With PBEsol ΔSCF on r2SCAN+rVV10 geometries, we obtain for a surface Zn atom (bonded to 3 O, and to O of the adsorbate; level with the adsorbate-free surface's top heavy atom) beside intact adsorbed MoO2Cl2 on clean (10-10) surface of wurtzite ZnO (coverage 0.75 per nm²) (remark: its lab check passed, but had no case like this; partly dissociated, with a bond stretched by over 18%; at best metastable, as a reacted form is lower) a core-level Zn 2p3/2 binding-energy shift (relative to the substrate's own line) of 0.22 eV.